First-principles data

AlNi₅ in P6̄2m; EAM (force field); GH: 65.39 GPa; isotropic Young's modulus in the Voigt–Reuss–Hill (VRH) scheme: 173.4 GPa; elastic constant C11: 274.1 GPa; elastic constant C12: 159.4 GPa; elastic constant C13: 86.51 GPa; elastic constant C33: 288.4 GPa
Sn₂Pd₉V in P4/mmm; MS-PBEl; DOS near EF (about ±0.4 eV): 0.518 states/eV per atom; spin polarization near the Fermi level: 24.84 %; largest on-site spin moment: 1.487 μ_B
CuRhSr₂O₆, (100)-oriented film, approximately 10 Å thick, with S on the outermost O sites; hybrid DFT (HSE06) (remark: doubtful); theoretical electronic band gap: 0.90 eV
Mo₂LaSi₂C in P4/mmm; LAK; DOS near EF (about ±0.4 eV): 0.428 states/eV per atom
TiHf₃N₄ in Cmmm, Zr_Hf (site 2 of 2), with 16.7% zirconium; DFT-LDA; DOS near EF (about ±0.4 eV): 0.353 states/eV per atom
CrRbCl₃ in C2/c, Sb_Cr (site 2 of 2), 1 out of 8; MACE-MPA-0 (machine-learned potential) (remark: not the ground state); substitution energy: 1.59 eV
Pb₂SnNiSr in I4mm; PET-OMat-S (machine-learned potential); elastic constant C44: 7.27 GPa; largest normal-mode wavenumber at the simulation cell's Brillouin-zone center: 203.6 cm-1; alloy formation enthalpy from the I4mm parent compounds SrNiPb₃ and SrNiSn₃: 11.68 meV per atom; Poisson's ratio (Voigt–Reuss–Hill average): 0.373; aggregate compressional wave velocity VP: 2.793 km s⁻¹; vt (polycrystal): 1.258 km s⁻¹
Ga₄MgSr in P6/mmm, (112̄0) surface plane, t_film = 9.1 Å; DFT (r2SCAN); average nearest-neighbor distance ⟨dNN⟩: 2.797 Å; slab thickness d between the centres of the outermost atoms: 6.892 Å; separation of the closest pair of atoms: 2.612 Å